Simulation summary

h-BN [#194], boron–nitrogen divacancy (VB–VN), at the measured lattice, charge -1, spin 1/2, about C2v symmetry, nucleus: B with 3 N at 1.44 to 1.47 Å, 2.87 Å from the atom with the most spin, mean of 2 alike
functional: r²SCAN on HSE06 geometries
remark: in a test radical the isotropic part was over 25% off the all-electron value
isotropic component of the boron-11 hyperfine interaction: -1.81 MHz
¹¹B anisotropic hyperfine constant b (A∥ = a + 2b): 0.72 MHz